Simulation summary

CoRh4Ga3 [Pmmm] by r2SCAN => log-log slope of magnetic moment versus volume 0.41, bulk modulus under hydrostatic loading 209 GPa